Li2Pb2PSb (space group R3m, no. 160) by GGA-PBEsol (remark: without LO-TO splitting) => maximum zone-center phonon frequency (no LO-TO splitting) 261 cm^-1
Ca2STe (space group R-3m, no. 166) by PET-OMAD-S (machine-learned potential) (remark: without LO-TO splitting) => maximum zone-center phonon frequency (no LO-TO splitting) 243 cm^-1
As2OSeS (space group P1, no. 1), (010) biaxial strain, ε = -0.8% by r2SCAN+D3(BJ) (remark: without LO-TO splitting) => maximum zone-center phonon frequency (no LO-TO splitting) 738 cm^-1
Na2YSbTe4 (space group P2/m, no. 10) by r²SCAN (remark: without LO-TO splitting) => maximum zone-center phonon frequency (no LO-TO splitting) 181 cm^-1
In2GeTe (space group I-42d, no. 122) by SG4 (remark: without LO-TO splitting) => maximum zone-center phonon frequency (no LO-TO splitting) 240 cm^-1
La2TaNbSe8 (space group C2, no. 5) by r²SCAN (remark: without LO-TO splitting) => maximum zone-center phonon frequency (no LO-TO splitting) 271 cm^-1
Sn3Si7 (space group R3m, no. 160) by r²SCAN (remark: without LO-TO splitting) => maximum zone-center phonon frequency (no LO-TO splitting) 482 cm^-1
Sc3Ni2Zn (space group P4/mmm, no. 123) by HSE06 (remark: without LO-TO splitting) => maximum zone-center phonon frequency (no LO-TO splitting) 266 cm^-1
A15 iron, (001) biaxial strain, ε = -1.2% by MACE-MPA-0 (machine-learned potential) (remark: without LO-TO splitting) => maximum zone-center phonon frequency (no LO-TO splitting) 272 cm^-1
Mg2AuZn3 (space group R-3m, no. 166) by r²SCAN (remark: without LO-TO splitting) => maximum zone-center phonon frequency (no LO-TO splitting) 278 cm^-1
MnGa2In6 (space group P-62m, no. 189) by GGA-PBEsol (remark: doubtful: it relaxed to a cell whose proportions differ from the given one's by over 8%; without LO-TO splitting) => maximum zone-center phonon frequency (no LO-TO splitting) 169 cm^-1
Sn3Ge8Pb (space group P3m1), -0.75% biaxial strain in the (11-20) plane by r²SCAN (remark: without LO-TO splitting) => maximum zone-center phonon frequency (no LO-TO splitting) 269 cm^-1
ScLiZnAl (space group F-43m, no. 216) by GGA-PBEsol (remark: without LO-TO splitting) => maximum zone-center phonon frequency (no LO-TO splitting) 407 cm^-1
BaPt3 (space group R-3m, no. 166), uniaxial strain ∥ [11-20]: -3% by MACE-MPA-0 (machine-learned potential) (remark: without LO-TO splitting) => maximum zone-center phonon frequency (no LO-TO splitting) 182 cm^-1
AgBSe2 (space group Cc, no. 9), under 2 GPa pressure by GGA-PBEsol (remark: without LO-TO splitting) => maximum zone-center phonon frequency (no LO-TO splitting) 810 cm^-1
Cd2OSe (space group P3m1, no. 156), under 1 GPa pressure by LDA (remark: without LO-TO splitting) => maximum zone-center phonon frequency (no LO-TO splitting) 431 cm^-1